Calculated properties

Within r²SCAN, orthorhombic RhTi3 in Cmcm is found to have an elastic constant (C11) of 238 GPa, an elastic constant (C12) of 82.3 GPa, an elastic constant (C13) of 115 GPa, an elastic constant (C22) of 230 GPa, an elastic constant (C23) of 126 GPa and an elastic constant (C33) of 222 GPa. Within r²SCAN, Ti3P in P42/n is found to have an elastic constant (C16) of -2.3 GPa. Within r²SCAN, orthorhombic V2U2Cs4O13 in Pmmn is found to have an elastic constant (C11) of 83.0 GPa, an elastic constant (C12) of 26.4 GPa, an elastic constant (C13) of 20.0 GPa, an elastic constant (C22) of 65.4 GPa, an elastic constant (C23) of 19.4 GPa and an elastic constant (C33) of 41.0 GPa. Within r²SCAN, orthorhombic CoGdB4 in Pbam is found to have an elastic constant (C11) of 503 GPa, an elastic constant (C12) of 74.6 GPa, an elastic constant (C13) of 74.8 GPa, an elastic constant (C22) of 498 GPa, an elastic constant (C23) of 83.6 GPa and an elastic constant (C33) of 338 GPa. Within r²SCAN, tetragonal Al4Ni5Mg in P4/mmm is found to have an elastic constant (C11) of 196 GPa, an elastic constant (C12) of 126 GPa, an elastic constant (C13) of 131 GPa, an elastic constant (C33) of 179 GPa, an elastic constant (C44) of 117 GPa and an elastic constant (C66) of 116 GPa. Within r²SCAN, orthorhombic MgBa3GeN4 in Pnna is found to have an elastic constant (C44) of 22.8 GPa, an elastic constant (C55) of 26.7 GPa and an elastic constant (C66) of 28.4 GPa. Within r²SCAN+rVV10, Sr2SnSbAs in P21/m is found to have an elastic constant (C46) of -4.5 GPa. Within r²SCAN+U+rVV10, VO(HPO4)·2H2O in P21/c is found to have an elastic constant (C46) of 11.9 GPa. Within r²SCAN, rhombohedral RhBa4O6 in R-3c is found to have an elastic constant (C11) of 133 GPa, an elastic constant (C12) of 61.3 GPa, an elastic constant (C13) of 53.9 GPa, an elastic constant (C33) of 170 GPa, an elastic constant (C44) of 38.0 GPa and an elastic constant (C14) of 1.2 GPa. Within r²SCAN+U, Sr12Mn6O23 in P-1 is found to have an elastic constant (C44) of 78.0 GPa, an elastic constant (C55) of 80.0 GPa, an elastic constant (C66) of 74.8 GPa, an elastic constant (C14) of 4.9 GPa, an elastic constant (C15) of -7.0 GPa and an elastic constant (C16) of 4.9 GPa. Within r²SCAN, tetragonal CoZrAs2 in P4/nmm is found to have an elastic constant (C11) of 229 GPa, an elastic constant (C12) of 86.3 GPa, an elastic constant (C13) of 101 GPa, an elastic constant (C33) of 210 GPa, an elastic constant (C44) of 74.8 GPa and an elastic constant (C66) of 78.8 GPa. Within r²SCAN+rVV10, cubic GaLa3N in Pm-3m is found to have an elastic constant (C11) of 148 GPa, an elastic constant (C12) of 34.5 GPa and an elastic constant (C44) of 39.6 GPa. tetragonal Pt8Ir in I4/mmm was studied in r²SCAN, where its elastic constant (C11) equals 377 GPa, its elastic constant (C12) equals 209 GPa, its elastic constant (C13) equals 230 GPa, its elastic constant (C33) equals 340 GPa, its elastic constant (C44) equals 82.7 GPa and its elastic constant (C66) equals 59.1 GPa. Within r²SCAN, orthorhombic GaAu4Cu in Cmmm (remark: elastically unstable) is found to have an elastic constant (C11) of 188 GPa, an elastic constant (C12) of 146 GPa, an elastic constant (C13) of 97.5 GPa, an elastic constant (C22) of 153 GPa, an elastic constant (C23) of 146 GPa and an elastic constant (C33) of 188 GPa. Within r²SCAN+rVV10, triclinic Nb9IrS20 in P-1 is found to have an elastic constant (C45) of 1.7 GPa, an elastic constant (C46) of 1.9 GPa and an elastic constant (C56) of 22.5 GPa. Within r²SCAN, monoclinic BiPt2Pd6 in C2/m is found to have an elastic constant (C11) of 210 GPa, an elastic constant (C12) of 163 GPa, an elastic constant (C13) of 171 GPa, an elastic constant (C22) of 212 GPa, an elastic constant (C23) of 159 GPa and an elastic constant (C33) of 203 GPa. tetragonal FeLaP in P4/nmm was studied in r²SCAN+rVV10, where its elastic constant (C11) equals 153 GPa, its elastic constant (C12) equals 11.9 GPa, its elastic constant (C13) equals 24.7 GPa, its elastic constant (C33) equals 39.0 GPa, its elastic constant (C44) equals 24.9 GPa and its elastic constant (C66) equals 99.8 GPa. Within r²SCAN, Cu3Nb2O8 in P-1 is found to have an elastic constant (C45) of -0.8 GPa, an elastic constant (C46) of -20.3 GPa and an elastic constant (C56) of 5.6 GPa. ScCo2CP in Cmcm was studied in r²SCAN, where its elastic constant (C11) equals 311 GPa, its elastic constant (C12) equals 157 GPa, its elastic constant (C13) equals 123 GPa, its elastic constant (C22) equals 325 GPa, its elastic constant (C23) equals 114 GPa and its elastic constant (C33) equals 404 GPa. triclinic Na2Co(SeO4)2·2H2O in P-1 was studied in r²SCAN+U, where its elastic constant (C11) equals 102 GPa, its elastic constant (C12) equals 33.3 GPa, its elastic constant (C13) equals 24.5 GPa, its elastic constant (C22) equals 83.3 GPa, its elastic constant (C23) equals 30.2 GPa and its elastic constant (C33) equals 82.2 GPa. Within r²SCAN, TiTaCo2Ir2Zn2 in P-4m2 is found to have an elastic constant (C11) of 346 GPa, an elastic constant (C12) of 105 GPa, an elastic constant (C13) of 188 GPa, an elastic constant (C33) of 264 GPa, an elastic constant (C44) of 124 GPa and an elastic constant (C66) of 36.0 GPa. tetragonal Pd3NiCa2Ge4 in P-4m2 was studied in r²SCAN, where its elastic constant (C11) equals 139 GPa, its elastic constant (C12) equals 58.7 GPa, its elastic constant (C13) equals 95.6 GPa, its elastic constant (C33) equals 139 GPa, its elastic constant (C44) equals 33.8 GPa and its elastic constant (C66) equals 22.7 GPa. BaRu6O12 in P4/n was studied in r²SCAN, where its elastic constant (C11) equals 193 GPa, its elastic constant (C12) equals 122 GPa, its elastic constant (C13) equals 99.8 GPa, its elastic constant (C33) equals 361 GPa, its elastic constant (C44) equals 60.9 GPa and its elastic constant (C66) equals 38.4 GPa. triclinic Co7H4P6O24 in P-1 was studied in r²SCAN+U, where its elastic constant (C45) equals -2.3 GPa, its elastic constant (C46) equals -0.6 GPa and its elastic constant (C56) equals -1.4 GPa. Within r²SCAN, hexagonal AgTi5Sb3 in P63/mcm is found to have an elastic constant (C11) of 210 GPa, an elastic constant (C12) of 90.6 GPa, an elastic constant (C13) of 49.0 GPa, an elastic constant (C33) of 210 GPa and an elastic constant (C44) of 51.4 GPa. Within r²SCAN, monoclinic Ga2In2Au5 in C2/m (remark: elastically unstable) is found to have an elastic constant (C11) of 86.5 GPa, an elastic constant (C12) of 74.2 GPa, an elastic constant (C13) of 79.7 GPa, an elastic constant (C22) of 82.0 GPa, an elastic constant (C23) of 80.2 GPa and an elastic constant (C33) of 119 GPa. Within r²SCAN, tetragonal RhPt2Sb in P4/mmm is found to have an elastic constant (C11) of 282 GPa, an elastic constant (C12) of 191 GPa, an elastic constant (C13) of 180 GPa, an elastic constant (C33) of 276 GPa, an elastic constant (C44) of 53.5 GPa and an elastic constant (C66) of 73.8 GPa. triclinic C6H6BrCdNO3 in P-1 was studied in r²SCAN+rVV10, where its elastic constant (C24) equals 2.0 GPa, its elastic constant (C25) equals -3.0 GPa, its elastic constant (C26) equals 14.4 GPa, its elastic constant (C34) equals 2.0 GPa, its elastic constant (C35) equals -4.5 GPa and its elastic constant (C36) equals -1.8 GPa. triclinic VO2 in P-1 was studied in r²SCAN+U, where its elastic constant (C11) equals 184 GPa, its elastic constant (C12) equals 69.2 GPa, its elastic constant (C13) equals 75.3 GPa, its elastic constant (C22) equals 155 GPa, its elastic constant (C23) equals 43.8 GPa and its elastic constant (C33) equals 207 GPa. Within r²SCAN, tetragonal RhLaPN in P4/nmm is found to have an elastic constant (C11) of 243 GPa, an elastic constant (C12) of 115 GPa, an elastic constant (C13) of 114 GPa, an elastic constant (C33) of 345 GPa, an elastic constant (C44) of 83.0 GPa and an elastic constant (C66) of 108 GPa. Ag2Zn in C2/m was studied in r²SCAN, where its elastic constant (C44) equals 46.7 GPa, its elastic constant (C55) equals 30.1 GPa, its elastic constant (C66) equals 27.0 GPa, its elastic constant (C15) equals -18.0 GPa, its elastic constant (C25) equals -5.7 GPa and its elastic constant (C35) equals 25.4 GPa. rhombohedral InLiCs2Cl6 in R-3m was studied in r²SCAN+rVV10, where its elastic constant (C11) equals 42.1 GPa, its elastic constant (C12) equals 14.2 GPa, its elastic constant (C13) equals 12.4 GPa, its elastic constant (C33) equals 49.3 GPa, its elastic constant (C44) equals 11.3 GPa and its elastic constant (C14) equals 0.3 GPa.